compound, space group, functional, result
Cu9GaAl2, P4/mmm, DFT (r2SCAN), nearest neighbours (Cu–Cu) 2.56 Å; nearest neighbours (Cu–Al) 2.57 Å; nearest neighbours (Cu–Ga) 2.57 Å
Sr2Ir12Si7, P-3, DFT (r2SCAN), nearest neighbours (Ir–Si) 2.38 Å; nearest neighbours (Sr–Si) 3.10 Å